Crystal; Symmetry; Method; Lattice thermal conductivity along the a axis at 300 K from the Boltzmann transport equation with r2SCAN+U [W/mK]; r2SCAN+U phonon thermal conductivity in the b direction at 300 K from the Boltzmann transport equation [W/mK]; c-axis lattice thermal conductivity at 300 K from the Boltzmann transport equation with r2SCAN+U [W/mK]; r2SCAN+U Boltzmann-transport lattice thermal conductivity κl along the highest-κ direction at 300 K [W/mK]; Thermal-conductivity-weighted median phonon mean free path Λ50 at 300 K (Boltzmann transport, r2SCAN with Hubbard U) [nm]; Average κL at 300 K without isotope scattering (r2SCAN+U, phonon BTE) [W/mK]
orthorhombic TiPt2O6; P21212, No. 18; r²SCAN+U; 19.38; 19.37; 17.59; 19.38; 85.1; 18.95